With DD-r2SCAN, we obtain for lutetium on the hafnium site in orthorhombic hafnium(IV) oxide (HfO₂) in Pca2₁, orthorhombic (μ_tot(q = 0) = 1 μB, μ_tot(q = -1) = 0 μB) (remark: the same atoms are lower as another defect; the host itself traps this carrier about as well) a transition level above valence band (0/-1) of 0.98 eV and a transition level below conduction band (0/-1) of 5.90 eV.